Calculated properties

the gas-phase ligand exchange Cu(P(CH3)3)(acac) + Al(CH3)3 → Cu(P(CH3)3)(CH3) + Al(acac)(CH3)2 (acac: acetylacetonate) was studied in ωB97M-V//ωB97X-D3(BJ) (remark: not checked against measurements), where its heat of reaction ΔH at 298 K equals -114.2 kJ mol⁻¹, its Gibbs free energy of reaction at 100 °C and 1 bar equals -107.5 kJ mol⁻¹, its Gibbs free energy of reaction at 200 °C and 1 bar equals -106.3 kJ mol⁻¹, its Gibbs free energy of reaction at 300 °C and 1 bar equals -105.2 kJ mol⁻¹ and its Gibbs free energy of reaction at 400 °C and 1 bar equals -104.2 kJ mol⁻¹.